DFT results

At the ωB97X-D3(BJ) level, gaseous InBrI⁻ (singlet, anion of: bromoiodoindium) shows a Hirshfeld partial charge on indium of 0.00 e, a Hirshfeld partial charge on bromine of -0.50 e and a Hirshfeld partial charge on iodine of -0.50 e.